compound, system, theory, remark, "trap energy E_T − E_V for the +2/+1 transition, with respect to the a-InGaZnO4 valence band [eV]"
interstitial O near the interface of amorphous SiO2 on amorphous InGaZnO4 (model 2), "6.3 Å into the amorphous InGaZnO4 from interface 2, bonded to 1 Ga + 1 In + 1 Zn at charge +2, bonded to 1 Ga + 1 In + 1 Zn at charge -2", TASK, one site in one model; one charge is only metastable; the glass itself may hold the carrier; the same calculation in HSE06 missed its lab check, -0.60